According to PBEsol+DMFT, Pt₂Pd₃ (space group I4/mmm, tetragonal) has a largest long-lived d-shell local moment in the paramagnetic state of 0.103 μB, a largest instantaneous d-electron local moment of 0.784 μB and a quasiparticle mass renormalisation of 1.091.
According to PBEsol+DMFT, VSnO₄ (space group Cmmm, orthorhombic) has a largest long-lived d-shell local moment in the paramagnetic state of 1.004 μB and a largest instantaneous d-electron local moment of 1.534 μB.
At the PBEsol+DMFT level, VTaGe₄ (space group C2/m, monoclinic) (at 20 GPa) shows a largest long-lived d-shell local moment in the paramagnetic state of 0.127 μB, a largest instantaneous d-electron local moment of 1.849 μB and a quasiparticle mass renormalisation of 1.112.
According to PBEsol+DMFT, ThCr2Si2-type BaRu₂As₂ has a largest long-lived d-shell local moment in the paramagnetic state of 0.000 μB, a largest instantaneous d-electron local moment of 1.465 μB and a quasiparticle mass renormalisation of 1.121.
At the PBEsol+DMFT level, MnFe₂Al₃ (space group Cmmm, orthorhombic) shows a largest long-lived d-shell local moment in the paramagnetic state of 2.653 μB and a largest instantaneous d-electron local moment of 3.008 μB.
According to PBEsol+DMFT, W₃Co (space group Pm3̄n, cubic) (on the lattice of V3Co) has a largest long-lived d-shell local moment in the paramagnetic state of 0.283 μB, a largest instantaneous d-electron local moment of 1.461 μB and a quasiparticle mass renormalisation of 1.202.
According to PBEsol+DMFT, Sc₂MnOs₂Sn (space group P3̄m1, trigonal) has a largest long-lived d-shell local moment in the paramagnetic state of 3.248 μB and a largest instantaneous d-electron local moment of 3.454 μB.
According to PBEsol+DMFT, Fe₂CoGe (space group P4/mmm, tetragonal) (+1% biaxial strain in the (100) plane) has a largest long-lived d-shell local moment in the paramagnetic state of 2.068 μB and a largest instantaneous d-electron local moment of 2.459 μB.
According to PBEsol+DMFT, Rh2Al3 (space group P-3m1) has a largest long-lived d-shell local moment in the paramagnetic state of 0.027 μB, a largest instantaneous d-electron local moment of 1.095 μB and a quasiparticle mass renormalisation of 1.043.
At the PBEsol+DMFT level, RhCu₄Al₅ (space group P4/mmm, tetragonal) shows a largest long-lived d-shell local moment in the paramagnetic state of 0.048 μB, a largest instantaneous d-electron local moment of 1.079 μB and a quasiparticle mass renormalisation of 1.023.
According to PBEsol+DMFT, NbHfB₂ (space group Amm2, orthorhombic) has a largest long-lived d-shell local moment in the paramagnetic state of 0.076 μB, a largest instantaneous d-electron local moment of 1.693 μB and a quasiparticle mass renormalisation of 1.047.
At the PBEsol+DMFT level, Cs₂CuPbF₆ (space group Fm3̄m, cubic) (on the lattice of Cs2AgPbF6) shows a largest long-lived d-shell local moment in the paramagnetic state of 0.966 μB and a largest instantaneous d-electron local moment of 0.984 μB.
According to PBEsol+DMFT, Ru2Al (space group P-3m1) (remark: not the ground state) has a largest long-lived d-shell local moment in the paramagnetic state of 1.217 μB and a largest instantaneous d-electron local moment of 1.890 μB.
According to PBEsol+DMFT, Hf₃TiC₄ (space group P4/mmm, tetragonal) has a largest long-lived d-shell local moment in the paramagnetic state of 0.053 μB, a largest instantaneous d-electron local moment of 1.474 μB and a quasiparticle mass renormalisation of 1.014.
According to PBEsol+DMFT, PdB (space group Cmcm) has a largest long-lived d-shell local moment in the paramagnetic state of 0.028 μB, a largest instantaneous d-electron local moment of 0.858 μB and a quasiparticle mass renormalisation of 1.037.
According to PBEsol+DMFT, cubic BaFeO3 (space group Pm-3m) (+2.4% biaxial strain in the (111) plane, other dimensions held) has a largest long-lived d-shell local moment in the paramagnetic state of 3.877 μB and a largest instantaneous d-electron local moment of 4.024 μB.